DFT results

Task: estimate the r2SCAN+U result for PbNiO₃ [Pnma].
Answer: volume 11.3 Å³/atom

Task: estimate the r2SCAN+rVV10 result for Sc(OH)₂Br [P2₁/c].
Answer: volume 14.5 Å³/atom